Calculated properties

formula; system; functional; remark; log10 of the site-normalised net rate (s⁻¹) at 150 °C, parallel reactions not considered; log10 of the site-normalised net rate (s⁻¹) at 250 °C, parallel reactions not considered; log10 of the site-normalised net rate (s⁻¹) at 350 °C, parallel reactions not considered; log10 of the site-normalised net rate (s⁻¹) at 450 °C, parallel reactions not considered
bare TiN(100); "reaction C2H5O* + H2O → EtOH + OH* at a full inhibitor layer of ethanol (bound by EtOH → C2H5O* + ½ H2; 6.7 per nm²), 1.78 nm² cell, gas at 10 Pa"; transition-state theory on rev-vdW-DF2//r²SCAN+rVV10; "r2SCAN+rVV10 missed its lab check on layers' densities and losses; the reference surface relaxed to a lower form"; 0.6; 1.6; 2.3; 2.7